Computed values

Q: What does r²SCAN give for Ti4Pt2In5 (P2/m)?
A: The DOS at EF is 0.35 per eV per atom.

Task: estimate the r²SCAN result for orthorhombic Ba3PdAu3 (Imm2).
Answer: DOS at EF 0.50 per eV per atom